DFT results

With PBEsol on HSE06 geometries, we obtain for O on N's site next to a vacancy of Al in wurtzite AlN (P63mc) (charge -1, spin 1/2, about C1 symmetry, nucleus: Al with 4 N at 1.87 to 1.89 Å, 1.88 Å from the atom with the most spin) a net spin on the atom (in its Voronoi cell) of 0.005 electrons.
Calculations on Va_In-Va_P in cubic indium monophosphide (F-43m, no. 216) (charge +1, spin 1/2, about Cs symmetry, nucleus: In with 4 P at 2.53 to 2.58 Å, 2.55 Å from the atom with the most spin, mean of 2 alike) with r²SCAN on HSE06 geometries yield a net spin on the atom (in its Voronoi cell) of 0.004 electrons.
With HSE06-D3(BJ)//r²SCAN+rVV10 with a ωB97M-V cluster correction, we obtain for the etch step (*N)2(*NH)SnF + HF(g) + H2O(g) → (*N)2SnF2···*NH2 + H2O(g) (HF adding across the Sn-N back bond (to *NH), with H2O as the proton's relay; Sn in place of the reacting Si atom) on (0001)-oriented β-Si3N4 covered by NH2 and NH species at respective areal densities of 6.0 and 6.0 per nm² (supercell cross-section 1.50 nm²) (remark: not checked against measurements) a co-adsorption energy of both molecules before reaction (negative if bound) of -1.23 eV, a reaction energy (from the separated reactants to the separated products) of -1.13 eV, a reaction energy (from the separated reactants to the adsorbed products, before desorption) of -1.58 eV and a desorption energy of the gaseous product of 0.45 eV.
Calculations on SrGa2 (P6/mmm) (r2SCAN structure) with r²SCAN + spin-orbit coupling yield a product ρλ of resistivity and mean free path (constant mean free path, along a) of 17.3 ×10⁻¹⁶ Ω m², a product ρλ of resistivity and mean free path (constant mean free path, along c) of 39.4 ×10⁻¹⁶ Ω m² and a product ρλ of resistivity and mean free path (constant mean free path, from the conductivity's mean over directions) of 21.3 ×10⁻¹⁶ Ω m².
With HSE06//r²SCAN+rVV10, we obtain for hydroxylated α-Al2O3(0001) (15.3 nm⁻² bridging OH) with 10.2 nm⁻² of the OH exchanged for Cl (1.37 nm^2 surface supercell) (remark: a rebuilt layer, which a real surface needn't reach) a highest occupied level of the slab (relative to vacuum) of -8.70 eV and a lowest unoccupied level of the slab (relative to vacuum) of -3.23 eV.
Calculations on a free-standing (-111) film of 6 cation layers cut from monoclinic (P21/c) HfO2 (bare, doped with 2 N for O and 1 O vacancy per 44 Å² cell, dopants in the second cation layer) with one-shot HSE06 on r²SCAN+rVV10 orbitals and geometries (remark: the same calculation in r2SCAN+rVV10 missed its lab check) yield a segregation energy from the film's middle (negative if favorable) of -0.141 eV per N.
Calculations on Te_Si-Va_Si in diamond cubic elemental silicon (Fd-3m, no. 227) (charge -1, spin 1/2, about Cs symmetry, nucleus: Si with 3 Si at 2.35 to 2.36 Å and 1 Te at 2.62 Å, 4.52 Å from the atom with the most spin, mean of 2 alike) with DD-PBE0 on HSE06 geometries (remark: the isotropic part lacks core polarization) yield an isotropic ²⁹Si hyperfine coupling a of -9.67 MHz and an axial ²⁹Si hyperfine coupling b (A∥ = a + 2b) of -3.18 MHz.
Calculations on the gas-phase dissociation AlBr3(CO) → AlBr2(CO) + Br with r²SCAN-D4//ωB97X-D3(BJ) (remark: not checked against measurements) yield a bond dissociation energy at 0 K of 4.09 eV.